Computed values

compound & space group & case & method & remark & result \\
\hline
Ca2N2Br & #15 & - & PBEsol & doubtful: the average over energy may be far from the value at the Fermi level itself, and can even change the other way & DOS within ~0.2 eV of EF 0.417 states/eV per atom \\
tetragonal zircon BiVO4 & - & - & r2SCAN & - & calculated minimum direct energy gap 2.849 eV \\
CaMoS4 & #88 & - & PET-MAD-S 1.6 (machine-learned potential) & - & second-order elastic constant C44 15.49 GPa; Poisson's ratio (Voigt–Reuss–Hill average) 0.330; longitudinal sound velocity vl (polycrystalline) 4.553 km s⁻¹; S-wave velocity of the polycrystalline material 2.293 km s⁻¹; Debye temperature ΘD from the average sound velocity 265.9 K \\
Sr2ScIn3O8 & #166 & - & r2SCAN & - & average electron effective mass 0.34 m_e \\
Co3Sn2Sb & #123 & - & PBEsol & - & net spin moment 0.18 μ_B/atom \\
C6H2Br2N2O & #19 & at 2 GPa & HSE06+D3(BJ) & - & average electron effective mass 3.00 m_e \\
Ca2N2S & #15 & at 4 GPa & r2SCAN & - & volume per atom 16.5 Å3/atom \\
In3Al5N7P & #156 & - & PET-OMAD-S (machine-learned potential) & - & volume per atom 13.1 Å3/atom \\
ScCr2AlO6 & #146 & -0.8% uniaxial strain along [0001] & MGGAC & - & largest on-site spin moment 2.869 Bohr magnetons \\
antiperovskite Sc3TlC & - & - & PET-OMat-S (machine-learned potential) & - & volume per atom 18.9 Å3/atom \\
Hg3S2Se & #186 & - & MS0 & - & ΔEf -0.16 eV/atom \\
Zr7AlN2 & #225 & - & HSE06 & without LO-TO splitting & ω_max(Γ) 513 cm^-1 \\